First-principles data

cubic iron (Fe) (Im3̄m), under (001)[100] shear, all other stress components relaxed | DFT (PBEsol) | Fe–Fe distance for the most elongated Fe–Fe neighbor pair under 0% shear strain 2.415 angstrom | Fe–Fe distance for the most elongated Fe–Fe neighbor pair under 1.4% shear strain 2.426 angstrom | Fe–Fe distance for the most elongated Fe–Fe neighbor pair under 3.5% shear strain 2.444 angstrom | Fe–Fe distance for the most elongated Fe–Fe neighbor pair under 7% shear strain 2.476 angstrom | Fe–Fe distance for the most elongated Fe–Fe neighbor pair under 10.5% shear strain 2.511 angstrom | Fe–Fe distance for the most elongated Fe–Fe neighbor pair under 14% shear strain 2.547 angstrom